Computed values

| Compound | System | Method | Remark | avg. bond length of H₂O bound to 1 cation (lower-E_vac face) [Å] | Average net Bader charge of H₂O with 1 cation neighbor at the lower-vacuum-level surface [e] |
|---|---|---|---|---|---|
| vacuum-separated Hf₀.₅Zr₀.₅O₂ (001) slab containing 6 cation layers and constructed from the monoclinic structure (space group P21/c) | Hf and Zr in alternate planes, with 2 HF taken up on each face per 27 Å² cell | r2SCAN+rVV10 | not checked against measurements; sensitive to the arrangement of H | 2.28 | 0.05 |